First-principles data

formula  symmetry  system  method  remark  surface energy [J/m²]  measured
monoclinic Sc$_5$InN$_6$  C2/m, monoclinic  (100) surface, 9.6 Å slab  optB88-vdW  doubtful: it includes the strain energy of another functional's geometry  2.90  -
4H-ZnSe  P63mc  (10-10) surface, 3.4 Å film  DFT (r2SCAN)  -  0.33  ZnSe (F-43m): surface energy 0.6 J/m² ((110) face, fracture energy, fracture experiments)
monoclinic zinc tin trioxide  C2/m, monoclinic  (100) surface, 6.3 Å slab  DFT (PBEsol)  doubtful: it includes the strain energy of another functional's geometry  0.77  -
LiCrRu2  Fm-3m  (110) surface, 8.2 Å film  DFT (LDA)  doubtful: it includes the strain energy of another functional's geometry  2.58  -
monoclinic SrCaCd$_4$Sb$_4$  C2/m, monoclinic  (010) surface, 4.7 Å slab  AM05  doubtful: it includes the strain energy of another functional's geometry  0.48  -
hexagonal Ni$_3$Ge$_2$  P$\bar{6}$m2, hexagonal  (11$\bar{2}$0) surface, 5.8 Å slab  DFT (PBEsol)  -  1.50  -
hexagonal Pt$_2$Si$_3$  P6$_3$/mmc, hexagonal  (0001) surface, 12.0 Å slab  rSCAN  doubtful: it includes the strain energy of another functional's geometry  1.22  -
orthorhombic Zr$_2$NbCN$_2$  Imm2, orthorhombic  (010) surface, 6.8 Å slab  DFT (PBEsol)  -  1.58  -
rhombohedral GaAlN$_2$  R3m, rhombohedral  (11$\bar{2}$0) surface, 7.9 Å slab  WC  doubtful: it includes the strain energy of another functional's geometry  2.20  -
monoclinic CoPtNi  P2/m, monoclinic  (001) surface, 12.8 Å slab  PET-OMat-S (machine-learned potential)  -  1.42  -
orthorhombic Pd$_2$GeSi  Pmn2$_1$, orthorhombic  (100) surface, 3.5 Å slab  PET-OMAD-S (machine-learned potential)  -  1.29  -
tetragonal TiMoN  I$\bar{4}$m2, tetragonal  (100) surface, 4.2 Å slab  DFT (PBEsol)  -  2.03  -